First-principles data

When InSiSe3 (P-31m) is calculated with r²SCAN+rVV10, the phonon thermal conductivity κ_ph in the direction where it is highest, from the Boltzmann equation with r2SCAN at 300 K is 4.26 W m-1 K-1. When a (101̄2)-oriented MnRhSn surface (P6₃/mmc, no. 194) is calculated with r²SCAN, the surface energy per unit area is 1.16 J/m2.